Computed values

We ran r2SCAN+rVV10 on Cl substituting for Si at the coincidence interface of B20 CoSi(001) with two sheets of graphene (one solute atom per 0.77 nm², matched at 4:15 surface cells, rotated by 15°, graphene strained by 0.8% and -3%) (remark: not checked against measurements; an idealized interface, with no sites tried inside the graphene; r2SCAN probably overstates its magnetism; may not be fully relaxed; the host has moments that may be an artifact; the interface was relaxed in a higher electronic state) and found that its ΔEFS of a substitutional solute, bulk CoSi site to CoSi fracture surface (negative if bound) is -5.29 eV.

We ran r2SCAN meta-GGA on Si substituting for Co at the coincidence interface of B20 CoSi(001) with Ti-terminated TiN(111) (one antisite atom per 1.15 nm², matched at 6:15 surface cells, rotated by 0°, TiN strained by 1.5% and -2.4%) (remark: not checked against measurements; an idealized interface, with no sites tried inside the TiN; r2SCAN probably overstates its magnetism; the host has moments that may be an artifact; the interface was relaxed in a higher electronic state; the conductor would break within itself first) and found that its free-surface segregation energy of an antisite atom from a substitutional site in bulk CoSi to the CoSi fracture surface (negative if bound) is -2.14 eV.